[r2SCAN+rVV10] ZnEt2 adsorbed on bare TiN(111), ending in Ti, coverage 0.68 per nm², intact (remark: the slab's magnetism is unchecked; the slab's magnetism is probably much exaggerated; at best metastable, as a reacted form is lower in r2SCAN+rVV10): shortest Zn-Ti bond length between adsorbate and surface = 2.50 Å, shortest C-Ti bond length between adsorbate and surface = 2.41 Å, shortest H-Ti bond length between adsorbate and surface = 1.98 Å, largest change in Zn-C bond length on adsorption = 0.280 Å, largest change in C-H bond length on adsorption = 0.120 Å
[transition-state theory on PBEsol with r2SCAN+rVV10's prefactor] isolated Cu adatom on Mo(110) with 25% Ag in the top layer (remark: not checked against measurements; the added element's arrangement is assumed; the prefactor is assumed, and may be tenfold off): rate constant kex(25 °C) per path for exchange with a surface atom = 140 s⁻¹, rate constant kex(100 °C) per path for exchange with a surface atom = 16000 s⁻¹, rate constant kex(250 °C) per path for exchange with a surface atom = 3.4e+06 s⁻¹, rate constant kex(400 °C) per path for exchange with a surface atom = 6.6e+07 s⁻¹
[PBEsol ΔSCF on r2SCAN+rVV10 geometries] pristine monoclinic ZrO₂(1̄11), surface Zr atom (bonded to 5 O, and to 2 F of the adsorbate; 0.8 Å below the adsorbate-free surface's top heavy atom) beside reacted ClF3 (split into ClF (on O and Zr) and 2 × F (on Zr)), surface concentration Γ = 0.75 nm⁻² (remark: its lab check passed, but had no case like this; its calibration, in a metal, may not carry over; other products may be lower; less sure for a transition metal in a compound): EB(Zr 3d5/2) (adsorbate-free surface E_vac = 0, calibrated to one experimental line) = 186.62 eV
[r2SCAN-D4/SMD//B3LYP-D4 with no outer waters] aqueous conversion of [Cu(C2H3N)(H2O)5]²⁺ (octahedral, doublet, ligand bound by 1 N) to [Cu(C2H3N)(H2O)4]²⁺ (square pyramidal, doublet, ligand bound by 1 N), balanced by liquid water; ligand, in any protonation state: acetonitrile (remark: not checked against measurements): ΔG° at 25 °C = 5.4 kJ mol⁻¹
[HSE06] hafnium oxide [P4₂/nmc, tetragonal], interstitial tungsten (Wᵢ) (remark: a lower state may be missing; spin-orbit coupling matters here, and is left out; less sure for a partly filled d or f shell; the host's gap may be too narrow; this method missed its lab check): (4+/2+) defect level above the top of the valence band = 3.15 eV, (4+/2+) defect level below the bottom of the conduction band = 3.17 eV
[r²SCAN] amorphous indium gallium zinc oxide with an atomic ratio of In:Ga:Zn = 1:3:2, O atom (bonded to 1 Ga and 2 Zn at 1.78 to 1.96 Å), pristine structure from quench run 3 (remark: such values missed their lab check; a learned potential made the glass): ¹⁷O C_Q = 5.58 MHz, quadrupole asymmetry parameter η = 0.53
[RPBE ΔSCF on r2SCAN+rVV10 geometries] clean C54-TiSi₂(001), surface Ti atom (bonded to 8 Si, and to Cl and Ti of the adsorbate; level with the adsorbate-free surface's top heavy atom; one of 2 alike) beside reacted TiCl4 (split into Cl3Ti (on Si and Ti) and Cl (on Ti)), surface concentration Γ = 0.64 nm⁻² (remark: its lab check passed, but had no case like this; the thin slab distorts; the surface is metastable, as it has a lower form; other products may be lower): ΔEB(Ti 2p3/2) relative to the substrate line = 0.58 eV
[B2GP-PLYP-D3(BJ)//ωB97X-D3(BJ)] the gas-phase ion-pair formation e⁻ + Hf(OiPr) → Hf⁺ + OiPr⁻ + e⁻ (remark: not checked against measurements; an atom's spin-orbit lowering may be too small): thermochemical threshold Eth(0 K) = 10.14 eV
[rev-vdW-DF2] loss of one H atom from adsorbed CH₃NC(CH₃)O to the Ru(0001) surface, leaving CH₃C(O)NCH₂* and H* (remark: not checked against measurements): ΔE of reaction with adsorbates at infinite separation = -0.33 eV
[r²SCAN] InGaZnO₄ (amorphous, quench rate = 270 K/ps), In atom (bonded to 6 O; to 5 O without the defect; 3.28 Å from the defect) at interstitial H (charge -1; as a hydroxyl; nearest metals Zn at 2.6 Å, Zn at 2.7 Å, Zn at 2.8 Å, In at 2.9 Å and In at 3.3 Å) (remark: not checked against measurements; a learned potential made the glass; metals trap two of the electrons, and in HSE06 such forms are almost never as stable as charge +1; includes a lasting rearrangement of the glass; without the cell's charged background, about 0.2 eV higher per unit of positive charge; with the core hole its sign may differ): initial-state In 1s core-level binding energy shift relative to the In average in the defect-free film = 0.32 eV, ΔEB(In 1s, initial state) with respect to the same site in the defect-free cell = -0.25 eV
[HSE06 band edges on the r2SCAN+rVV10 line-up] T-phase (P4mm) PbTiO₃ (001) layer between two grounded Pt (001) contacts, 17 cation planes thick, ending in PbO, fcc Pt strained to fit the film, abrupt single-domain model, with La in place of all the outermost cations at its top interface, polarized toward the top interface (remark: this method missed its lab check; carriers spilled into the film in r2SCAN+rVV10, so barriers and fields reflect a pinned band edge, not the interface): Φn (P pointing away from the interface) = 1.57 eV, Schottky barrier for electrons ΦBn (P toward the contact) = 0.05 eV, hole barrier Φh at the interface with negative bound polarization charge = 1.28 eV, hole Schottky barrier height with polarization pointing toward the interface = 2.81 eV
[LAK on r2SCAN geometries] amorphous indium gallium zinc oxide with an atomic ratio of In:Ga:Zn = 2:1:2, Ga atom (bonded to 4 O; 2.52 Å from the defect) at interstitial H (charge +1; as a hydroxyl; nearest metals Zn at 2.4 Å, In at 2.5 Å, Ga at 2.5 Å, Ga at 2.5 Å and Zn at 2.6 Å) (remark: such values missed their lab check; a learned potential made the glass): ⁷¹Ga QCC (C_Q) = 23.9 MHz